Computed values

PET-OMat-S (machine-learned potential) run on Fe3Co3Ga2C (P4mm) finished: volume = 11.1 Å³ per atom
DFT (LDA) run on tetragonal Ba2ZrPbO6 (P4/mmm) finished: volume = 14.6 Å³ per atom